Computed values

Pt2SnS2Se4 (C2/m)
functional: HISS+SOC
theoretical bandgap: 1.2 eV

Ga3Y6Mg2Si (I4mm), -0.8% biaxial strain in the (001) plane
functional: HISS
theoretical bandgap: 0.0 eV

HgZn2LaSi (I4mm)
functional: DFT-LDA
density of states N(E) averaged over approximately E_F ± 0.2 eV: 0.264 states/eV per atom

PtMg2O4 (Pbam)
functional: DFT (r2SCAN)
average electron effective mass: 0.84 mₑ

tetragonal SrC2 (I4/mmm), +0.5% biaxial strain in the (100) plane
functional: PBE0
theoretical minimum vertical band gap: 4.510 eV

Pb5C2Ge2Sn (R3m)
functional: r2SCAN+SOC
density of states N(E) averaged over approximately E_F ± 0.2 eV: 0.393 states/eV per atom

V2TiCN2 (P-3m1), on the lattice of TiNb2CN2
functional: hybrid DFT (HSE06)
theoretical bandgap: 0.0 eV

MgPb3Se2Te2 (R3m), on the lattice of Pb3CdSe2Te2
functional: DFT (PBEsol)
frequency of the lowest Γ-point optical mode (negative values denote imaginary frequencies): 38.69 cm⁻¹

W2GeC (P63/mmc)
functional: PET-OMat-S (machine-learned potential)
E_form: 0.1 eV/atom

AuCoSe2 (P63/mmc), on the lattice of AuCoS2
functional: DFT (r2SCAN)
remark: without LO-TO splitting
maximum zone-center phonon frequency (no LO-TO splitting): 398 cm⁻¹

Ga3In2As4Sb (R3m), on the lattice of In2Ga3P4Sb
functional: DFT (r2SCAN)
frequency of the lowest Γ-point optical mode (negative values denote imaginary frequencies): 32.32 cm⁻¹

InCdSbTe (R3m)
functional: DFT (PBEsol)
average volume per atom: 34 Å³ per atom

TaLaBa2O6 (R-3), -3% biaxial strain in the (0001) plane, other dimensions held
functional: r2SCAN+D3(BJ)-ATM
strain energy per atom: 32.33 meV/atom
half-trace of the in-plane stress tensor (compression negative): -11.54 GPa

Rb2SrSn2Se4 (C2/m)
functional: DFT (PBEsol)
average volume per atom: 32 Å³ per atom

Ba2RuInO6 (Fm-3m)
functional: DFT (PBEsol)
remark: not the ground state; without LO-TO splitting
maximum zone-center phonon frequency (no LO-TO splitting): 760 cm⁻¹

Ag8Al (I4/mmm)
functional: DFT (r2SCAN)
remark: without LO-TO splitting
maximum zone-center phonon frequency (no LO-TO splitting): 194 cm⁻¹